Relaxed structures from a DFT study of the reaction H2S → SH* + H* (dissociative adsorption) on bare RuO2(110)

They can include metastable forms and reference structures, such as a clean host or a free molecule. Learned potentials proposed many of the starting structures, and made any amorphous part.

A slab (H2O72Ru36S, net moment 10.1 μB), relaxed in r2SCAN+rVV10 with the first 36 atoms held:
111
Lattice="11.253 0 0 -4.1649 10.4539 0 0 0 25" pbc="T T F"
O 0 0 6
O 8.683 1.742 6
O 6.114 3.484 6
O 3.544 5.227 6
O 0.975 6.969 6
O -1.594 8.711 6
O 2.367 0.725 7.229
Ru 4.341 0.871 7.229
Ru 9.967 0.871 7.229
O 6.316 1.017 7.229
O -0.202 2.467 7.229
Ru 1.772 2.613 7.229
Ru 7.398 2.613 7.229
O 3.746 2.759 7.229
O 8.481 4.21 7.229
Ru -0.797 4.356 7.229
Ru 4.829 4.356 7.229
O 1.177 4.501 7.229
O 5.911 5.952 7.229
Ru 2.26 6.098 7.229
Ru 7.886 6.098 7.229
O -1.392 6.244 7.229
O 3.342 7.694 7.229
Ru -0.31 7.84 7.229
Ru 5.316 7.84 7.229
O 7.29 7.986 7.229
O 0.773 9.436 7.229
Ru -2.879 9.582 7.229
Ru 2.747 9.582 7.229
O 4.721 9.728 7.229
O 0 0 8.457
O 8.683 1.742 8.457
O 6.114 3.484 8.457
O 3.544 5.227 8.457
O 0.975 6.969 8.457
O -1.594 8.711 8.457
O 4.339 0.871 9.1
O 1.771 2.612 9.101
O -0.797 4.354 9.1
O 7.883 6.098 9.104
O 5.315 7.838 9.103
O 2.747 9.58 9.104
Ru 5.625 -0.001 10.319
Ru 3.056 1.741 10.327
Ru 0.486 3.483 10.327
Ru -2.083 5.225 10.32
Ru 6.588 6.975 10.336
Ru 4.042 8.702 10.335
Ru 0 -0.001 10.418
O 1.974 0.144 10.382
O 6.708 1.595 10.376
Ru 8.682 1.74 10.416
O -0.596 1.887 10.381
O 4.139 3.337 10.38
Ru 6.113 3.483 10.415
O 8.088 3.628 10.379
O 1.568 5.08 10.38
Ru 3.543 5.224 10.419
O 5.516 5.372 10.384
O -1 6.822 10.376
Ru 0.974 6.968 10.415
O 2.95 7.112 10.383
O 7.681 8.565 10.379
Ru -1.596 8.71 10.416
O 0.378 8.856 10.379
O 5.115 10.306 10.378
O 2.75 9.582 11.548
O 4.34 0.87 11.567
O 1.771 2.612 11.567
O -0.797 4.354 11.567
O 7.884 6.099 11.55
O 5.319 7.846 11.588
O 8.68 1.74 12.344
O 6.113 3.474 12.343
O 3.54 5.22 12.347
O 0.967 6.964 12.342
O -1.595 8.708 12.343
O 7.085 10.45 12.344
Ru 4.334 0.871 13.419
Ru 1.769 2.61 13.418
Ru -0.795 4.349 13.419
Ru 7.894 6.089 13.4
Ru 2.736 9.585 13.397
Ru 5.316 7.838 13.514
O 2.371 0.742 13.618
O 6.298 0.996 13.617
O -0.189 2.478 13.618
O 3.729 2.741 13.619
O 8.496 4.222 13.61
Ru 4.838 4.349 13.649
O 1.167 4.48 13.621
O 5.943 5.947 13.579
Ru 2.252 6.106 13.649
O -1.404 6.22 13.615
O 3.331 7.721 13.575
O 7.294 7.953 13.591
O 0.779 9.455 13.608
O 4.688 9.717 13.603
Ru 9.96 0.861 13.661
Ru 7.4 2.607 13.667
Ru -0.315 7.84 13.666
Ru -2.886 9.57 13.659
O 8.681 1.738 14.784
O 6.117 3.479 14.779
O 3.561 5.254 14.786
O 0.973 6.974 14.779
O -1.595 8.709 14.781
O 7.067 10.424 14.778
H 4.43 6.538 15.822
S 5.291 7.605 15.957
H 4.313 8.464 16.305

A slab (H2O72Ru36S, net moment 10.1 μB), relaxed in r2SCAN+rVV10 with the first 36 atoms held:
111
Lattice="11.253 0 0 -4.1649 10.4539 0 0 0 25" pbc="T T F"
O 0 0 6
O 8.683 1.742 6
O 6.114 3.484 6
O 3.544 5.227 6
O 0.975 6.969 6
O -1.594 8.711 6
O 2.367 0.725 7.229
Ru 4.341 0.871 7.229
Ru 9.967 0.871 7.229
O 6.316 1.017 7.229
O -0.202 2.467 7.229
Ru 1.772 2.613 7.229
Ru 7.398 2.613 7.229
O 3.746 2.759 7.229
O 8.481 4.21 7.229
Ru -0.797 4.356 7.229
Ru 4.829 4.356 7.229
O 1.177 4.501 7.229
O 5.911 5.952 7.229
Ru 2.26 6.098 7.229
Ru 7.886 6.098 7.229
O -1.392 6.244 7.229
O 3.342 7.694 7.229
Ru -0.31 7.84 7.229
Ru 5.316 7.84 7.229
O 7.29 7.986 7.229
O 0.773 9.436 7.229
Ru -2.879 9.582 7.229
Ru 2.747 9.582 7.229
O 4.721 9.728 7.229
O 0 0 8.457
O 8.683 1.742 8.457
O 6.114 3.484 8.457
O 3.544 5.227 8.457
O 0.975 6.969 8.457
O -1.594 8.711 8.457
O 4.344 0.872 9.1
O 1.772 2.617 9.104
O -0.796 4.358 9.103
O 7.889 6.098 9.104
O 5.316 7.842 9.1
O 2.748 9.584 9.101
Ru 5.628 0.001 10.327
Ru 3.058 1.743 10.319
Ru 0.476 3.494 10.335
Ru -2.069 5.221 10.336
Ru 6.602 6.971 10.32
Ru 4.033 8.713 10.326
Ru 0.002 0.002 10.416
O 1.976 0.147 10.375
O 6.71 1.598 10.383
Ru 8.684 1.743 10.419
O -0.596 1.89 10.378
O 4.141 3.34 10.379
Ru 6.115 3.486 10.416
O 8.091 3.63 10.379
O 1.569 5.084 10.383
Ru 3.545 5.228 10.415
O 5.519 5.374 10.376
O -0.997 6.824 10.383
Ru 0.977 6.972 10.419
O 2.951 7.116 10.38
O 7.685 8.568 10.379
Ru -1.594 8.713 10.415
O 0.38 8.859 10.38
O 5.115 10.309 10.382
O 1.768 2.614 11.548
O 4.343 0.871 11.567
O -0.801 4.348 11.588
O 7.888 6.097 11.55
O 5.316 7.842 11.567
O 2.748 9.583 11.566
O 0.005 0.003 12.343
O 8.688 1.747 12.345
O 6.115 3.489 12.343
O 3.553 5.232 12.343
O 0.979 6.977 12.347
O -1.592 8.723 12.344
Ru 4.35 0.871 13.419
Ru 1.784 2.611 13.397
Ru 7.879 6.107 13.399
Ru 5.314 7.847 13.419
Ru 2.751 9.587 13.418
Ru -0.796 4.358 13.513
O 2.386 0.747 13.619
O 6.313 1.001 13.618
O -0.167 2.479 13.604
O 3.741 2.741 13.608
O 8.479 4.244 13.591
O 1.189 4.475 13.573
O 5.924 5.976 13.616
Ru 2.267 6.09 13.649
O -1.423 6.249 13.578
O 3.352 7.717 13.621
Ru -0.318 7.847 13.649
O 7.276 7.974 13.61
O 0.791 9.455 13.62
O 4.709 9.718 13.617
Ru 9.979 0.881 13.661
Ru 7.405 2.627 13.659
Ru 4.836 4.356 13.666
Ru -2.881 9.589 13.668
O 0.003 0.003 14.787
O 8.705 1.771 14.774
O 6.114 3.488 14.783
O 3.547 5.222 14.777
O 0.958 6.941 14.79
O -1.597 8.717 14.777
H 0.091 5.671 15.805
S -0.766 4.599 15.955
H 0.217 3.746 16.303

A slab (H2O72Ru36S, net moment 10.2 μB), relaxed in r2SCAN+rVV10 with the first 36 atoms held:
111
Lattice="11.253 0 0 -4.1649 10.4539 0 0 0 25" pbc="T T F"
O 0 0 6
O 8.683 1.742 6
O 6.114 3.484 6
O 3.544 5.227 6
O 0.975 6.969 6
O -1.594 8.711 6
O 2.367 0.725 7.229
Ru 4.341 0.871 7.229
Ru 9.968 0.871 7.229
O 6.316 1.017 7.229
O -0.202 2.468 7.229
Ru 1.772 2.613 7.229
Ru 7.398 2.613 7.229
O 3.746 2.759 7.229
O 8.481 4.21 7.229
Ru -0.797 4.356 7.229
Ru 4.829 4.356 7.229
O 1.177 4.501 7.229
O 5.911 5.952 7.229
Ru 2.26 6.098 7.229
Ru 7.886 6.098 7.229
O -1.392 6.244 7.229
O 3.342 7.694 7.229
Ru -0.31 7.84 7.229
Ru 5.316 7.84 7.229
O 7.29 7.986 7.229
O 0.773 9.436 7.229
Ru -2.879 9.582 7.229
Ru 2.747 9.582 7.229
O 4.721 9.728 7.229
O 0 0 8.457
O 8.683 1.742 8.457
O 6.114 3.484 8.457
O 3.544 5.227 8.457
O 0.975 6.969 8.457
O -1.594 8.711 8.457
O 4.341 0.873 9.104
O 1.773 2.615 9.104
O -0.795 4.355 9.105
O 7.885 6.099 9.1
O 5.316 7.841 9.102
O 2.748 9.582 9.1
Ru 5.627 0 10.319
Ru 3.046 1.75 10.335
Ru 0.5 3.477 10.336
Ru -2.082 5.227 10.32
Ru 6.602 6.969 10.327
Ru 4.032 8.712 10.327
Ru 0 0 10.418
O 1.973 0.146 10.379
O 6.71 1.597 10.378
Ru 8.684 1.743 10.416
O -0.593 1.887 10.38
O 4.138 3.341 10.382
Ru 6.114 3.485 10.415
O 8.088 3.631 10.377
O 1.572 5.081 10.383
Ru 3.545 5.228 10.419
O 5.52 5.373 10.38
O -0.999 6.824 10.379
Ru 0.975 6.969 10.415
O 2.949 7.116 10.381
O 7.684 8.565 10.381
Ru -1.594 8.712 10.417
O 0.38 8.857 10.377
O 5.114 10.308 10.381
O 4.338 0.871 11.548
O 1.77 2.607 11.588
O -0.796 4.354 11.551
O 7.885 6.099 11.567
O 5.317 7.84 11.567
O 2.748 9.582 11.567
O 0.003 0.001 12.344
O 8.682 1.743 12.344
O 6.12 3.487 12.342
O 3.547 5.231 12.347
O 0.975 6.977 12.344
O -1.593 8.711 12.344
Ru 4.351 0.866 13.397
Ru -0.806 4.362 13.4
Ru 7.882 6.103 13.419
Ru 5.318 7.841 13.419
Ru 2.754 9.581 13.419
Ru 1.771 2.613 13.513
O 2.4 0.734 13.601
O 6.308 0.997 13.61
O -0.207 2.499 13.588
O 3.756 2.73 13.578
O 8.491 4.232 13.614
O 1.144 4.504 13.582
O 5.92 5.972 13.62
O -1.409 6.229 13.611
O 3.358 7.71 13.619
O 7.276 7.974 13.619
O 0.789 9.456 13.617
O 4.716 9.71 13.62
Ru 9.973 0.881 13.659
Ru 7.402 2.612 13.666
Ru 4.835 4.346 13.65
Ru 2.249 6.102 13.65
Ru -0.312 7.844 13.667
Ru -2.872 9.59 13.66
O 0.022 0.029 14.778
O 8.683 1.743 14.779
O 6.115 3.479 14.78
O 3.528 5.199 14.786
O 0.971 6.973 14.779
O -1.593 8.714 14.783
H 2.653 3.881 15.858
S 1.781 2.825 15.959
H 2.742 1.946 16.307

A slab (H2O72Ru36S, net moment 9.5 μB), relaxed in r2SCAN+rVV10 with the first 36 atoms held:
111
Lattice="11.253 0 0 -4.1649 10.4539 0 0 0 25" pbc="T T F"
O 0 0 6
O 8.683 1.742 6
O 6.114 3.484 6
O 3.544 5.227 6
O 0.975 6.969 6
O -1.594 8.711 6
O 2.367 0.725 7.229
Ru 4.341 0.871 7.229
Ru 9.968 0.871 7.229
O 6.316 1.017 7.229
O -0.202 2.468 7.229
Ru 1.772 2.613 7.229
Ru 7.398 2.613 7.229
O 3.746 2.759 7.229
O 8.481 4.21 7.229
Ru -0.797 4.356 7.229
Ru 4.829 4.356 7.229
O 1.177 4.501 7.229
O 5.911 5.952 7.229
Ru 2.26 6.098 7.229
Ru 7.886 6.098 7.229
O -1.392 6.244 7.229
O 3.342 7.694 7.229
Ru -0.31 7.84 7.229
Ru 5.316 7.84 7.229
O 7.29 7.986 7.229
O 0.773 9.436 7.229
Ru -2.879 9.582 7.229
Ru 2.747 9.582 7.229
O 4.721 9.728 7.229
O 0 0 8.457
O 8.683 1.742 8.457
O 6.114 3.484 8.457
O 3.544 5.227 8.457
O 0.975 6.969 8.457
O -1.594 8.711 8.457
O 4.341 0.876 9.104
O 1.775 2.618 9.104
O -0.793 4.356 9.104
O 7.884 6.096 9.1
O 5.314 7.837 9.102
O 2.746 9.58 9.1
Ru 5.625 0 10.319
Ru 3.04 1.757 10.342
Ru 0.509 3.475 10.343
Ru -2.081 5.226 10.32
Ru 6.6 6.966 10.327
Ru 4.03 8.709 10.328
Ru 0 -0.001 10.414
O 1.971 0.15 10.373
O 6.713 1.593 10.378
Ru 8.689 1.739 10.413
O -0.589 1.887 10.374
O 4.139 3.34 10.388
Ru 6.117 3.482 10.414
O 8.092 3.627 10.377
O 1.572 5.082 10.389
Ru 3.545 5.228 10.429
O 5.522 5.37 10.386
O -1.004 6.826 10.379
Ru 0.971 6.971 10.415
O 2.946 7.117 10.386
O 7.68 8.564 10.374
Ru -1.599 8.715 10.413
O 0.376 8.859 10.377
O 5.114 10.304 10.375
O 4.336 0.873 11.549
O 1.771 2.609 11.604
O -0.792 4.355 11.551
O 7.885 6.096 11.568
O 5.316 7.839 11.568
O 2.745 9.581 11.568
O 0.004 0.002 12.338
O 8.702 1.731 12.336
O 6.137 3.465 12.346
O 3.55 5.237 12.349
O 0.947 6.984 12.348
O -1.61 8.727 12.338
Ru 4.348 0.875 13.397
Ru -0.797 4.361 13.399
Ru 7.882 6.098 13.42
Ru 5.315 7.838 13.42
Ru 2.749 9.579 13.42
O 2.402 0.742 13.621
O 6.312 0.991 13.609
O -0.204 2.504 13.598
Ru 1.778 2.623 13.602
O 3.77 2.746 13.561
O 8.503 4.225 13.612
Ru 4.861 4.33 13.596
O 1.156 4.518 13.574
O 5.915 5.958 13.604
Ru 2.224 6.119 13.599
O -1.414 6.23 13.615
O 3.347 7.699 13.603
O 7.271 7.966 13.625
O 0.778 9.465 13.618
O 4.711 9.701 13.627
Ru 9.98 0.877 13.667
Ru 7.428 2.595 13.676
Ru -0.338 7.861 13.678
Ru -2.879 9.596 13.67
O 0.004 0.005 14.792
O 8.698 1.721 14.801
O 6.162 3.454 14.752
O 0.931 7.006 14.754
O -1.62 8.719 14.806
O 3.547 5.228 14.884
H 3.131 4.612 15.523
S 1.772 2.756 15.916
H 2.695 1.818 16.206
